compound  symmetry  system  functional  remark  result
LaTa3O9  C2/m, no. 12  -1.6% uniaxial strain along [001]  GGA-PBEsol  -  energy relative to the unstrained cell 2.056 meV/atom; uniaxial stress, positive in tension -2.730 GPa
Na2Zn2CSe  P4mm  +2.4% uniaxial strain along [001], other dimensions held  PET-OMat-S (machine-learned potential)  -  energy relative to the unstrained cell 1.050 meV/atom; uniaxial stress, positive in tension 0.857 GPa
HfZr2TiO8  P-42m, no. 111  +1.5% uniaxial strain along [001], other dimensions held  SevenNet-l3i5 (machine-learned potential)  -  energy relative to the unstrained cell 2.769 meV/atom; uniaxial stress, positive in tension 5.190 GPa
PbCdSeTe  R3m, no. 160  +2.4% biaxial strain in the (10-10) plane, other dimensions held  GGA-PBE  doubtful  energy relative to the unstrained cell 9.740 meV/atom
W2MoSi6  C222, no. 21  +2.4% uniaxial strain along [100], other dimensions held  PET-OMAD-S (machine-learned potential)  -  energy relative to the unstrained cell 8.972 meV/atom; uniaxial stress, positive in tension 8.734 GPa
YInGa4N6  Cm, no. 8  +3.6% biaxial strain in the (010) plane, other dimensions held  PET-MAD-S 1.6+D3(BJ) (machine-learned potential)  -  energy relative to the unstrained cell 36.97 meV/atom; mean in-plane stress, positive in tension 11.96 GPa
Ruddlesden-Popper Sr2ZrO4  I4/mmm  -1.6% uniaxial strain along [001]  DFT-LDA  -  energy relative to the unstrained cell 2.877 meV/atom; uniaxial stress, positive in tension -3.739 GPa
Sc2In2GaN5  Cm, no. 8  +1.5% shear strain between [100] and [010]  MACE-MPA-0 (machine-learned potential)  -  energy relative to the unstrained cell 0.571 meV/atom; shear stress 1.036 GPa
NbWS3Se  P3m1, no. 156  +2.4% biaxial strain in the (0001) plane, other dimensions held  PBE+D3(BJ)  -  energy relative to the unstrained cell 15.55 meV/atom; mean in-plane stress, positive in tension 5.548 GPa
Sn2Ge2S4TeSe3  -  sheet, +1.6% biaxial strain in its plane  DFT-LDA  -  energy relative to the unstrained cell 5.565 meV/atom; mean in-plane stress, positive in tension 1.414 N/m
Na2Zn2SiSe  P4mm  +3% biaxial strain in the (001) plane  GGA-PBEsol  -  energy relative to the unstrained cell 8.627 meV/atom; mean in-plane stress, positive in tension 2.315 GPa
epsilon-Bi2O3  Pccn, no. 56  +1% biaxial strain in the (100) plane  r²SCAN  -  energy relative to the unstrained cell 0.937 meV/atom; mean in-plane stress, positive in tension 0.933 GPa
TaNbAsP  Pmm2, no. 25  +1.6% uniaxial strain along [010], other dimensions held  PET-OMAD-S (machine-learned potential)  -  energy relative to the unstrained cell 3.616 meV/atom; uniaxial stress, positive in tension 4.418 GPa
h-BN  P63/mmc, no. 194  +0.75% shear strain between [11-20] and [1-100]  optB88-vdW  -  energy relative to the unstrained cell 0.530 meV/atom; shear stress 2.551 GPa
InGaN2  P3m1  -2% biaxial strain in the (0001) plane  SevenNet-l3i5 (machine-learned potential)  -  energy relative to the unstrained cell 10.32 meV/atom; mean in-plane stress, positive in tension -6.132 GPa
TaNb2VC2  Cm, no. 8  +3.6% uniaxial strain along [100], other dimensions held  MACE-MPA-0 (machine-learned potential)  -  energy relative to the unstrained cell 15.84 meV/atom; uniaxial stress, positive in tension 9.867 GPa